According to GGA-PBEsol, monoclinic Sc$_{2}$InGaS$_{6}$ (Cm) has a volume per atom of 21.1 Å3/atom.